Calculations on Ge$_{3}$AsP$_{2}$ in C2/m (calculated at 300 K) with r2SCAN+rVV10 yield a median v$_{g}$ of heat-carrying phonons along the κ$_{max}$ direction of 2.1 km/s and a median τ of heat-carrying phonons along the κ$_{max}$ direction of 38 ps.

Calculations on MgCa$_{2}$Sb$_{2}$ in Cmc2$_{1}$ with r2SCAN+rVV10 yield a mean on-site interatomic force constant (IFC) for Ca of 60 N/m, a mean on-site interatomic force constant (IFC) for Mg of 80 N/m and a mean on-site interatomic force constant (IFC) for Sb of 90 N/m.